- interstitial H in amorphous In-W oxide (In:W = 5:1), 165-atom sample no. 4: DD-PBE0 + transition-state theory with r2SCAN prefactors (remark: a learned potential made the glass; the activation energy is too high, to judge by measurements on In-Ga-Zn oxides) lg(D / cm² s⁻¹) at 100 °C for q = +1 -19.2, lg(D / cm² s⁻¹) at 200 °C for q = +1 -15.5, lg(D / cm² s⁻¹) at 300 °C for q = +1 -13.0, lg(D / cm² s⁻¹) at 400 °C for q = +1 -11.3
- a-In-Sn-Zn-O (In:Sn:Zn = 3:1:2) containing an H_i defect, mean over samples: HSE06 (relaxed in HSE06) + transition-state theory with r2SCAN prefactors (remark: a learned potential made the glass; the activation energy is too high, to judge by measurements on In-Ga-Zn oxides) lg(D / cm² s⁻¹) at 100 °C for q = +1 -16.6, lg(D / cm² s⁻¹) at 200 °C for q = +1 -13.5, lg(D / cm² s⁻¹) at 300 °C for q = +1 -11.5, lg(D / cm² s⁻¹) at 400 °C for q = +1 -10.1
- a-In-Zn-O (In:Zn = 5:1) containing an H_i defect, 174-atom cell, configuration 7: HISS + transition-state theory with r2SCAN prefactors (remark: a learned potential made the glass; the activation energy is too high, to judge by measurements) lg(D / cm² s⁻¹) at 100 °C for q = +1 -18.6, lg(D / cm² s⁻¹) at 200 °C for q = +1 -14.9, lg(D / cm² s⁻¹) at 400 °C for q = +1 -10.7
- a-In-Zn-O (In:Zn = 2:1) containing an H_i defect, mean over samples: HSE06 + transition-state theory with r2SCAN prefactors (remark: a learned potential made the glass; the activation energy is too high, to judge by measurements) log10 of the effective defect diffusivity in cm²/s at 100 °C, Fermi level at the conduction band minimum, including trapping at charge -1 -18.1, log10 of the effective defect diffusivity in cm²/s at 200 °C, Fermi level at the conduction band minimum, including trapping at charge -1 -14.6, log10 of the effective defect diffusivity in cm²/s at 300 °C, Fermi level at the conduction band minimum, including trapping at charge -1 -12.3
- a-In-Ga-Zn-O (In:Ga:Zn = 3:2:1) containing an H_i defect, 174-atom cell, configuration 1: HSE06 (relaxed in HSE06) + transition-state theory with r2SCAN prefactors (remark: a learned potential made the glass; the activation energy is too high, to judge by measurements) lg(D / cm² s⁻¹) at 100 °C for q = +1 -16.6, lg(D / cm² s⁻¹) at 200 °C for q = +1 -13.4, lg(D / cm² s⁻¹) at 300 °C for q = +1 -11.4, lg(D / cm² s⁻¹) at 400 °C for q = +1 -9.9
- a-Sn-Zn-O (Sn:Zn = 1:2) containing an H_i defect, 154-atom cell, configuration 3: HSE06 (relaxed in HSE06) + transition-state theory with r2SCAN prefactors (remark: a learned potential made the glass; the activation energy is too high, to judge by measurements on In-Ga-Zn oxides) lg(D / cm² s⁻¹) at 100 °C for q = +1 -17.3, lg(D / cm² s⁻¹) at 200 °C for q = +1 -13.9, lg(D / cm² s⁻¹) at 300 °C for q = +1 -11.8, lg(D / cm² s⁻¹) at 400 °C for q = +1 -10.2
- oxygen vacancy in amorphous In–Ga–O (In:Ga = 1:5), 180-atom cell, configuration 6: HISS + transition-state theory with r2SCAN prefactors (remark: a learned potential made the glass; not checked against measurements; corrected for the glass's own relaxation) log10 of the effective defect diffusivity in cm²/s at 100 °C, Fermi level at the conduction band minimum, including trapping at charge 0 -42.7
- oxygen vacancy in amorphous In–Ga–O (In:Ga = 1:1), 180-atom cell, configuration 7: HISS + transition-state theory with r2SCAN prefactors (remark: a learned potential made the glass; not checked against measurements; corrected for the glass's own relaxation) log10 of the effective defect diffusivity in cm²/s at 300 °C, Fermi level at the conduction band minimum, including trapping at charge 0 -17.2, log10 of the effective defect diffusivity in cm²/s at 400 °C, Fermi level at the conduction band minimum, including trapping at charge 0 -15.1